First-principles data

crystal  space group  system  theory  remark  result
HfTiCSi  Pmc21  (010) surface, 4.8 Å film  r²SCAN  -  work function Φ 4.24 eV
Cd4Se3S  #215  Ga incorporated on the Cd sublattice (Ga_Cd), substituted fraction x = 1/16  PET-OMat-S (machine-learned potential)  -  substitution energy 0.37 eV
Rb3Cr2Cl9  #194  neutral native Cr interstitial (Cr_i), 28-atom simulation cell  PBEsol+U  -  computed E_gap (HOMO-LUMO) 0.000 eV
Ta2AsP  Imm2  (010) surface, 3.4 Å film  PBE+SOC  doubtful: the gap is so narrow that the bands may be crossed or inverted  computed energy band gap 0.02 eV
CdAl2O4  #141  Cu incorporated on the Cd sublattice (Cu_Cd), substituted fraction x = 1/4  GGA-PBE  -  lattice parameter a 5.952 angstrom; c-axis lattice parameter 8.379 angstrom; mean distance between the dopant and its 4 nearest neighbours 2.013 angstrom; relative variation of the volume per atom -2.515 %
Nb2Te3S  -  2D slab  GGA-PBEsol  -  mean density of states in a window of roughly ±0.4 eV centred on EF 0.783 states/eV per atom
In2Al2S3Se  #6  -  GGA-PBEsol  -  mean interatomic distance between aluminum and its 4 nearest neighbouring atoms 2.422 angstrom
SiC7  #215  -  MEAM (force field)  -  volume 5.9 Å³/atom
CoAgSi4  R-3m  -  GGA-PBE  doubtful: it includes the strain energy of another functional's geometry  formation energy from the elements 0.07 eV/atom
half-Heusler NiZnSb  -  (110) surface, 8.3 Å slab  GGA-PBE  -  work function Φ 4.38 eV
PbSnSeTe  #160  (11-20) surface, 4.4 Å slab  HSEsol  -  computed Eg^dir 1.648 eV
In5GaTe5Se  -  2D slab  PBE+rVV10L  -  valence band maximum below the vacuum level 5.46 eV
ScGaN2  #166  (10-10) surface, 5.4 Å slab  SCAN  doubtful: it includes the strain energy of another functional's geometry  E_surf 1.61 J m⁻²
Ga3SbS4  #139  -  GGA-PBE  -  lattice parameter a 5.477 angstrom; c-axis lattice parameter 10.90 angstrom
BPS3O  #1  -  GGA-PBEsol  -  average electron effective mass 0.59 m0
TaMoCN  #156  -  revPBE  -  D(EF) 0.248 states/eV per atom
PbGe  F-43m  neutral Ge vacancy, 32-atom cell  GGA-PBE  -  mean density of states in a window of roughly ±0.4 eV centred on EF 0.368 states/eV per atom
Sr2PbO4-type Cd2SnO4  -  (010) surface, 14.9 Å slab  LDA  -  E_surf 1.34 J m⁻²
berndtite (SnS2)  #164  -  optB88-vdW  -  volume 23.5 Å³/atom
tetragonal ZrOS  #129  (101) surface, 9.3 Å slab  GGA-PBEsol  -  computed Eg^dir 1.259 eV
Fe2SeTe  P-6m2  (11-20) surface, 7.8 Å film  GGA-PBEsol  -  mean density of states in a window of roughly ±0.2 eV centred on EF 1.135 states/eV per atom; spin polarisation near the Fermi level -31.70 %; maximum spin magnetic moment on a single atom 1.577 μB
LiSbSe2  #129  2D slab, 1L nanosheet  PBE+D3(BJ)  -  formation energy from the elements -0.55 eV/atom
HfZr3O8  P1  -  r²SCAN  doubtful: it includes the strain energy of another functional's geometry  formation energy from the elements -3.83 eV/atom
TiMo6  #12  (100) surface, 8.9 Å slab  PET-OMat-S (machine-learned potential)  -  E_surf 2.97 J m⁻²